Calculated properties

clean C54 TiSi2(001) surface, surface Ti atom (bonded to 8 Si, and to Cl of the adsorbate; 0.1 Å above the adsorbate-free surface's top heavy atom; one of 2 alike) beside reacted MoOCl4 (split into Cl2Mo (on Si and Ti), O (on Si and Ti) and 2 × Cl (on Ti)), adsorbed at an areal density of 0.64/nm²; r²SCAN+rVV10 (remark: the thin slab distorts; the surface is metastable, as it has a lower form; other products may be lower); shortest bond length Ti-Si: 2.58 Å; longest bond length Ti-Si: 2.92 Å; bond length Ti-Cl (to the adsorbate): 2.26 Å